First-principles data

crystal; symmetry; system; method; remark; computed band gap [eV]; expt.
trigonal Ga5AlN6; P3m1, No. 156; +1.2% biaxial strain in the (0001) plane; GW (G0W0@PBE); -; 3.22; -
monoclinic ordered Ga0.75Al0.25Sb; Cm, No. 8; +2.4% biaxial strain in the (001) plane; PBEsol+D3(BJ); doubtful: so small a gap may close between the k-points; 0.06; -
monoclinic ordered AlTa0.5Nb0.5O4; Cm, No. 8; +1.5% biaxial strain in the (001) plane; HSE06@PBE; -; 5.57; -
monoclinic ordered Hf0.25Ti0.75O2; Cm, No. 8; -1.5% biaxial strain in the (100) plane, other dimensions held; GFN1-xTB (tight binding); -; 1.98; -
Hf2SnGeO8; Immm; +2.4% uniaxial strain along [100]; HSE06@PBE; -; 3.70; -
InGaAl2O6; Cm; +0.75% shear strain between [001] and [010]; r2SCAN; -; 2.81; -
trigonal ZnGeN2; P3m1, No. 156; -; PBE0; -; 1.05; ZnGeN2 (Pna21): band gap 3.4 eV (photoluminescence)
InAl5N6; Cm; +2.4% biaxial strain in the (100) plane; HSE06@PBE; -; 3.82; -
monoclinic ordered LiCl0.75Br0.25; C2/m, No. 12; +3% biaxial strain in the (001) plane, other dimensions held; PBE; -; 5.40; -
orthorhombic ZrAl2Sn; Pmm2, No. 25; -; WC; -; 0.00; -
geikielite (MgTiO3); R-3; -; GLLB-SC; -; 6.02; band gap 3.7 eV (298 K)
spinel CuAl5S8; -; -; PBE0; -; 3.20; -
rhombohedral ordered Na0.5Li0.5TaS3; R32, No. 155; at 20 GPa; PBEsol; -; 0.00; -
rhombohedral Li2TiWO6; R3, No. 146; -; HSE06; -; 4.21; -
trigonal Hg3STe2; P3m1, No. 156; -0.75% uniaxial strain along [0001]; HSE06; -; 0.00; -
CsCl-type RbI; -; -1% biaxial strain in the (001) plane; HSE06@PBE; -; 4.51; unstrained RbI (rock salt, Fm-3m): band gap 6.3 eV (mostly low-temperature values)